We ran DFT (r2SCAN) on CaNi2Ga in R-3m and found that its ρλ product along the least favorable axis is 34.4 ×10⁻¹⁶ Ω m².

When LiYCu₂P₂ in P3̄m1 is calculated with DFT (r2SCAN), the elastic constant C11 is 236 GPa, the elastic constant C12 is 61.8 GPa, the elastic constant C13 is 40.7 GPa, the elastic constant C33 is 128 GPa, the elastic constant C44 is 52.1 GPa and the elastic constant C14 is -27.8 GPa.